Computed values

| Crystal | Functional | Remark | Work of separation [J/m²] |
|---|---|---|---|
| tetragonal YSi2 (101) deposited on scheelite-type HfGeO4 (103) | r2SCAN+rVV10 | this method failed a lab check: work of separation | 2.57 |